Simulation summary

harmonic transition-state theory on rev-vdW-DF2 predicts that *BHN(C(CH3)(NCH3))(CH3) → *BN(C(CH3)(NCH3))(CH3) + *H over Ni(111) (remark: this method missed its lab check on barriers) has a log₁₀ of the forward rate constant kf (s⁻¹) at 200 °C of 13.0, a log₁₀ of the forward rate constant kf (s⁻¹) at 300 °C of 13.1, a log₁₀ of the forward rate constant kf (s⁻¹) at 400 °C of 13.1 and a log10(k_rev/s⁻¹) at 300 °C, per site at unit coverages of 8.9.
r2SCAN gives an In atom (bonded to 6 O; 3.91 Å from the defect) at interstitial H (charge +1; as a hydroxyl; nearest metals Ga at 2.4 Å, Zn at 2.5 Å, Ga at 2.5 Å, Ga at 2.8 Å and In at 2.9 Å) in amorphous 2:2:1 indium-gallium-zinc oxide (remark: such values missed their lab check, which had only other elements; a learned potential made the glass; includes a lasting rearrangement of the glass; the sign means little, as η is near 1) a QCC C_Q for In-115 of -120 MHz and a quadrupolar asymmetry parameter ηQ of 0.98.
r2SCAN+rVV10 predicts that the 4-layer hexagonal (4H) form of BaZrO3 (at zero stress) (remark: not checked against measurements; the 4H hexagonal cell's phonons weren't tested) has a total energy with respect to the perovskite phase of 707.5 meV per formula unit.
CCSD(T)//ωB97X-D3(BJ) gives the reaction LaCl2(NCO)(g) + e⁻ → LaCl2⁺(g) + NCO(g) + 2e⁻ (remark: not checked against measurements) a thermochemical onset at 0 K of 11.21 eV.